[r²SCAN] Cs2In3 (I4/mmm, #139): dNN(In–In) = 2.86 Å, dNN(Cs–Cs) = 3.75 Å, nearest-neighbour bond length d(Cs–In) = 3.95 Å
[r2SCAN+rVV10] BaPtSb (P63/mmc, #194): density of electronic states at εF = 0.90 per eV per atom
[r²SCAN] Ca4Tl3Sn (P4/mmm, #123): nearest-neighbour bond length d(Ca–Sn) = 3.32 Å, nearest-neighbour bond length d(Ca–Tl) = 3.33 Å
[r²SCAN] ordered MnCo2Ge0.25Si0.75 (R-3m, #166): elastic stiffness C11 = 421 GPa, elastic stiffness C12 = 150 GPa, elastic stiffness C13 = 123 GPa, elastic stiffness C33 = 447 GPa, elastic stiffness C44 = 109 GPa, elastic stiffness C14 = 37.9 GPa
[r²SCAN] Zr4NiSi (I422): density of electronic states at εF = 0.98 per eV per atom
[HSE06] YSbO2S (P21/m, #11): calculated min. direct gap = 3.47 eV, calculated fundamental gap including spin–orbit effects = 2.80 eV, calculated direct band gap with SOC = 3.44 eV
[r2SCAN+rVV10] NaTlPb2Br6 (R3, #146): number of 6s electrons per thallium atom in filled states = 2.0, Tl 6s-band center vs. VBM (occupied states) = -3.58 eV, number of 6p electrons per thallium atom in filled states = 0.8, number of 6s electrons per lead atom in filled states = 2.0, Pb 6s-band center vs. VBM (occupied states) = -6.73 eV, number of 6p electrons per lead atom in filled states = 1.4
[r²SCAN] EuPdF6 (R-3, #148): effective density of states for holes at T = 300 K = 3.9e+20 cm^-3, splitting between the top valence band and the next same-spin band = 0.28 eV, energy distance to the opposite-spin VBM = 1.38 eV